Computed values

hydroxylated monoclinic HfO2(-111), with 2.3 terminal OH and 2.3 bridging OH per nm², Cl atom (in Cl3Hf; bonded to Hf) of the adsorbed product of the step O-H* + HfCl4 → O-HfCl3* + HCl, coverage 0.76 per nm²
functional: r²SCAN+rVV10
remark: the product may have lower forms
d(Cl–Hf): 2.35 Å
height above the topmost non-hydrogen atom of the adsorbate-free surface: 2.6 Å

bare a-Al$_2$O$_3$ surface, Cl atom (bonded to Hf, and to Al of the surface; one of 2 alike) of intact adsorbed HfCl4, coverage 0.90 per nm²
functional: r²SCAN+rVV10
remark: one small patch, and a learned potential made the glass; at best metastable, as a reacted form is lower
d(Cl–Hf): 2.56 Å
adsorbate–surface Cl–Al bond length: 2.35 Å
height above the topmost non-hydrogen atom of the adsorbate-free surface: 1.4 Å

bare Si(100) slab with p(2×2) dimer buckling, Cl atom (in Cl3Hf; bonded to Hf; one of 3 alike) of the adsorbed product of the step HfCl4 → HfCl3* + Cl*, coverage 0.85 per nm²
functional: r²SCAN+rVV10
remark: the product may have lower forms
d(Cl–Hf): 2.38 Å
height above the topmost non-hydrogen atom of the adsorbate-free surface: 1.4 Å

hydroxylated monoclinic ZrO2(001), with 7.5 bridging OH per nm², Cl atom (in Cl3Hf; bonded to Hf, and to Zr of the surface; accepting an H bond from O) of the adsorbed product of the step O-H* + HfCl4 → O-HfCl3* + HCl, coverage 0.93 per nm²
functional: r²SCAN+rVV10
remark: the product may have lower forms
d(Cl–Hf): 2.43 Å
adsorbate–surface Cl–Zr bond length: 2.90 Å
length of the hydrogen bond accepted from oxygen, measured between H and the acceptor: 2.40 Å
height above the topmost non-hydrogen atom of the adsorbate-free surface: 1.4 Å

dimerized (100) face of Si$_{0.5}$Ge$_{0.5}$, each dimer carrying OH on its silicon atom and H on its germanium atom, with the OH groups zigzagging from side to side along the row, Cl atom (in Cl3Hf; bonded to Hf; accepting an H bond from O; one of 3 alike) of the adsorbed product of the step O-H* + HfCl4 → O-HfCl3* + HCl, coverage 0.82 per nm²
functional: r²SCAN+rVV10
remark: one random arrangement of the alloy; the product may have lower forms
d(Cl–Hf): 2.33 Å
length of the hydrogen bond accepted from oxygen, measured between H and the acceptor: 2.55 Å
height above the topmost non-hydrogen atom of the adsorbate-free surface: 1.9 Å

GaN(10$\bar{1}$0) surface with every topmost Ga capped by one NH$_2$ and every topmost N by one H, Cl atom (in Cl3Hf; bonded to Hf; accepting an H bond from N; one of 3 alike) of the adsorbed product of the step N-H* + HfCl4 → N-HfCl3* + HCl, coverage 1.01 per nm²
functional: r²SCAN+rVV10
remark: the product may have lower forms
d(Cl–Hf): 2.45 Å
length of the hydrogen bond accepted from nitrogen, measured between H and the acceptor: 2.44 Å
height above the topmost non-hydrogen atom of the adsorbate-free surface: 1.3 Å

NH$_2$- and NH-covered beta-phase Si$_3$N$_4$(0001) (6.0 and 6.0 per nm², respectively), Cl atom (in Cl2H3HfN2; bonded to Hf; accepting an H bond from N; one of 2 alike) of the adsorbed product of the step N-HfCl3* + N2H4 → N-HfCl2(NHNH2)* + HCl (earlier: HfCl4 binds at N-H and loses Cl as HCl), coverage 0.67 per nm²
functional: r²SCAN+rVV10
remark: the product may have lower forms
d(Cl–Hf): 2.57 Å
length of the hydrogen bond accepted from nitrogen, measured between H and the acceptor: 2.38 Å
height above the topmost non-hydrogen atom of the adsorbate-free surface: 2.5 Å

bare NiAl(110), Cl atom (bonded to Hf, and to Al of the surface; one of 4 alike) of intact adsorbed HfCl4, coverage 1.08 per nm²
functional: r²SCAN+rVV10
d(Cl–Hf): 2.45 Å
adsorbate–surface Cl–Al bond length: 2.60 Å
height above the topmost non-hydrogen atom of the adsorbate-free surface: 2.7 Å

AlN(0001) with 75% OH and 25% H$_2$O on the top-layer Al sites, Cl atom (bonded to Hf; accepting 3 H bonds from O; one of 4 alike) of intact adsorbed HfCl4, coverage 1.00 per nm²
functional: r²SCAN+rVV10
remark: the slab has an unscreened polarization field; the surface is metastable, as it has a lower form; at best metastable, as a reacted form is lower; a bond of the surface opens
d(Cl–Hf): 2.65 Å
shortest HB length r$_{HB}$ (H to acceptor, accepted from O–H): 2.10 Å
height above the topmost non-hydrogen atom of the adsorbate-free surface: 2.3 Å

Mo(110) with half a monolayer of O adsorbed at three-fold hollows in a (2×1) pattern, Cl atom (in Cl3Hf; bonded to Hf) of the adsorbed product of the step HfCl4 → HfCl3* + Cl*, coverage 0.89 per nm²
functional: r²SCAN+rVV10
remark: the product may have lower forms
d(Cl–Hf): 2.33 Å
height above the topmost non-hydrogen atom of the adsorbate-free surface: 3.6 Å

SiO$_2$(101) (α-cristobalite, single SiOH: 4.9 nm⁻²), Cl atom (in Cl2HHfS; bonded to Hf; one of 2 alike) of the adsorbed product of the step O-HfCl3* + H2S → O-HfCl2(SH)* + HCl (earlier: HfCl4 binds at O-H and loses Cl as HCl), coverage 0.61 per nm²
functional: r²SCAN+rVV10
remark: the product may have lower forms
d(Cl–Hf): 2.32 Å
height above the topmost non-hydrogen atom of the adsorbate-free surface: 2.8 Å